diamond cubic elemental silicon, zinc on a lattice site (ZnSi), charge 0, spin 1, about C3v symmetry, nucleus: Si with 3 Si at 2.33 to 2.35 Å and 1 Zn at 2.45 Å, 2.45 Å from the atom with the most spin, mean of 3 alike; DD-PBE0 on HSE06 geometries (remark: the ground state is unsure; sensitive to the k-mesh; the isotropic part lacks core polarization); isotropic hyperfine constant a(²⁹Si) -31.5 MHz; anisotropic ²⁹Si hyperfine constant b (A∥ = a + 2b) -12.7 MHz
4H-SiC (P63mc), Ti on Si's site next to a vacancy of C, 4H polytype, charge -1, spin 1/2, on the hexagonal site of C and the quasi-cubic site of Si, about Cs symmetry, nucleus: Si with 3 C at 1.89 to 1.92 Å, 2.75 Å from the atom with the most spin, mean of 2 alike; r2SCAN on HSE06 geometries (remark: the isotropic part lacks core polarization); isotropic hyperfine constant a(²⁹Si) -171 MHz; anisotropic ²⁹Si hyperfine constant b (A∥ = a + 2b) -20.0 MHz
beta-trisilicon tetranitride, germanium substitutional on silicon (GeSi), charge -1, spin 1/2, about Cs symmetry, nucleus: Si with 4 N at 1.65 to 1.74 Å, 3.03 Å from the atom with the most spin, mean of 2 alike; PBEsol on HSE06 geometries (remark: this charge is never the stable one; the isotropic part lacks core polarization); isotropic hyperfine constant a(²⁹Si) -41.3 MHz; anisotropic ²⁹Si hyperfine constant b (A∥ = a + 2b) -4.28 MHz